DFT results

TaWO4 (space group I4_1md) by GGA-PBE => N(E) within ~0.4 eV of E_F 0.312 states/eV per atom
HfTaSi (space group Pnma) by optB88-vdW => N(E) within ~0.4 eV of E_F 0.503 states/eV per atom
Nb3W3C5 (space group Cm) by GGA-PBEsol => N(E) within ~0.4 eV of E_F 0.402 states/eV per atom
CoPt2NiSi4 (space group Pm), silver replacing platinum (Ag_Pt) (next to 2 Co, 2 Pt and 6 Si), (001) biaxial strain ε_∥ = +0.5% (ordered-cell indexing), 25% Ag by GGA-PBEsol => N(E) within ~0.4 eV of E_F 0.304 states/eV per atom
SiTe2, In substituting for Si in a sheet, 25% In by GGA-PBE => N(E) within ~0.4 eV of E_F 0.458 states/eV per atom
Ta3Fe (space group Fm-3m) by r²SCAN => N(E) within ~0.4 eV of E_F 0.747 states/eV per atom
WTiSi4 (space group P-1) by GGA-PBEsol => N(E) within ~0.4 eV of E_F 0.337 states/eV per atom
NbSe2 (space group P6_3/mmc), neutral niobium vacancy (V_Nb), 24-atom supercell by revTPSS => N(E) within ~0.4 eV of E_F 0.584 states/eV per atom
LaAuAl3 (space group I4mm), neutral lanthanum vacancy (V_La), 25-atom supercell by GGA-PBE => N(E) within ~0.4 eV of E_F 0.388 states/eV per atom
TiSnPtSe6 (space group P3m1) by r2SCAN+rVV10 => N(E) within ~0.4 eV of E_F 0.218 states/eV per atom
ordered Ga0.5Al0.5P0.5Sb0.5 (space group R3m) by RPBE (remark: doubtful) => N(E) within ~0.4 eV of E_F 0.044 states/eV per atom
ZnSnAs2 (space group R3m), carbon replacing arsenic (C_As) (next to 1 Sn and 3 Zn), 1 in every 14 substituted by LDA => N(E) within ~0.4 eV of E_F 0.162 states/eV per atom
VMoC (space group I-4m2), W substituting for Mo, 25% W by GGA-PBE => N(E) within ~0.4 eV of E_F 0.717 states/eV per atom
Zr3NbC4 (space group R-3m), neutral niobium-on-zirconium antisite defect (Nb_Zr) (site 2 of 2), 32-atom supercell by GGA-PBEsol => N(E) within ~0.4 eV of E_F 0.260 states/eV per atom
TiTaO4 (space group Cmmm) by LAK => N(E) within ~0.4 eV of E_F 0.413 states/eV per atom, electron spin polarization in an energy window around E_F 75.36 %, maximum local spin moment 0.564 μ_B
CoPt2NiAl4 (space group Amm2), rhodium replacing nickel (Rh_Ni), +1.5% biaxial strain in the (001) plane (indexed on the ordered cell), 1 in 4 by GGA-PBEsol => N(E) within ~0.4 eV of E_F 0.477 states/eV per atom